Simulation summary

tetragonal hafnium oxide (HfO<sub>2</sub>) [P4<sub>2</sub>/nmc]; HISS; mean electron mass: 0.82 m_e
tetragonal As<sub>2</sub>Cu<sub>2</sub>O<sub>4</sub>Te<sub>2</sub>Y [I4/mmm]; SevenNet-l3i5 (machine-learned potential) (remark: doubtful: it includes the strain energy of another functional's geometry); energy of formation: -1.20 eV/atom
C9H7N5 [P-1], at 3 GPa; r2SCAN+D3(BJ)-ATM; theoretical band gap: 3.69 eV
hexagonal Ba<sub>2</sub>Cl<sub>2</sub>PTl [P-6m2], biaxially strained by +3% in the (0001) plane; r2SCAN (remark: doubtful); longest distance from Ba to its first shell of neighbours: 3.565 Å
tetragonal zircon BiVO4 [I41/amd], +0.75% uniaxial strain along [001]; HSE06; theoretical band gap: 3.84 eV
tetragonal Co<sub>5</sub>MgV<sub>4</sub> [P4/mmm]; PBEsol; volume: 12.1 Å³/atom
Mn3Ir [P63/mmc]; r2SCAN+rVV10; density of states within about 0.2 eV of the Fermi level: 1.031 states/eV per atom
rhombohedral Fe<sub>9</sub>Hf<sub>2</sub>Sc [R-3m], biaxially strained by +1.5% in the (0001) plane; r2SCAN; theoretical band gap: 0.00 eV
monoclinic AgGaSe<sub>3</sub>Zn [Cm], uniaxially strained by +1.5% along [010]; MACE-MPA-0 (machine-learned potential); energy relative to the unstrained cell: 0.841 meV/atom; uniaxial stress, positive in tension: 0.707 GPa
orthorhombic MgN<sub>5</sub>Zr<sub>4</sub> [Immm], biaxially strained by -1.5% in the (001) plane; AM05; density of states within about 0.2 eV of the Fermi level: 0.242 states/eV per atom
orthorhombic Co<sub>10</sub>Ir<sub>5</sub>Rh [C222]; PBEsol; lattice constant a: 5.082 Å; lattice constant b: 14.51 Å; lattice constant c: 5.082 Å; density: 14.65 g/cm³; mean distance to the nearest neighbour: 2.516 Å
tetragonal CrHf<sub>2</sub>Ni [P4/mmm]; PBEsol+DMFT; largest lasting moment of a d shell in the paramagnet: 1.227 μB; largest instantaneous moment of a d shell: 2.299 μB; mass enhancement of the quasiparticles: 1.838